DFT results

| Compound | Symmetry | Case | Method | Result |
|---|---|---|---|---|
| Ti2W3Ni | C2 | under 8 GPa | r2SCAN meta-GGA | longest distance from Ti to its first shell of neighbours 2.985 Å; change in volume -3.457 % |
| titanium dichloride | Fmm2 | - | HSE06+D3 | longest distance from Ti to its first shell of neighbours 2.435 Å |
| Ti2N2S | Cmc21 | -1% [001] uniaxial strain | r2SCAN meta-GGA | longest distance from Ti to its first shell of neighbours 1.908 Å; mean transverse strain 0.229 % |
| TiNbRu2Co2 | Imm2 | +1.5% biaxial strain in the (010) plane | r2SCAN meta-GGA | longest distance from Ti to its first shell of neighbours 3.009 Å; strain normal to the (010) plane -1.310 % |
| TiWO5 | Amm2 | -2% biaxial strain parallel to (010) | r2SCAN meta-GGA | longest distance from Ti to its first shell of neighbours 1.998 Å; strain normal to the (010) plane 1.089 % |
| ZrTi2PtSi4 | Pm | -0.8% biaxial strain parallel to (001) | r2SCAN meta-GGA | longest distance from Ti to its first shell of neighbours 2.812 Å; strain normal to the (001) plane 1.058 % |
| TiSn3S4Se4 | Pm | -3% [010] uniaxial strain | r²SCAN+rVV10 | longest distance from Ti to its first shell of neighbours 2.637 Å; mean transverse strain 0.868 % |
| ordered Zr0.5Ti0.5Te2 | P2/m | -2% [001] uniaxial strain | r²SCAN+D3(BJ) | longest distance from Ti to its first shell of neighbours 2.789 Å; mean transverse strain 0.444 % |
| Ti5Pb | Cmmm | -0.5% biaxial strain parallel to (001) | r2SCAN meta-GGA | longest distance from Ti to its first shell of neighbours 3.078 Å; strain normal to the (001) plane 0.638 % |
| TiNbMoCu | Pmmm | +0.5% biaxial strain in the (001) plane | r2SCAN meta-GGA | longest distance from Ti to its first shell of neighbours 3.250 Å; strain normal to the (001) plane -0.473 % |
| Ti5Co6Cu | Immm | -3% [001] uniaxial strain | r2SCAN meta-GGA | longest distance from Ti to its first shell of neighbours 3.137 Å; mean transverse strain 1.176 % |
| TiW2NiSi4 | Pm | +1.2% uniaxial strain along [010] | r2SCAN meta-GGA | longest distance from Ti to its first shell of neighbours 2.719 Å |
| Zr2TiPtS8 | P2/m | +3.6% [010] uniaxial strain | HSE06+D3 | longest distance from Ti to its first shell of neighbours 2.475 Å; mean transverse strain -0.728 % |
| C2H12F6N6Ti | C2/m | +1.2% biaxial strain parallel to (001) | HSE06+D3 | longest distance from Ti to its first shell of neighbours 1.873 Å; strain normal to the (001) plane -1.333 % |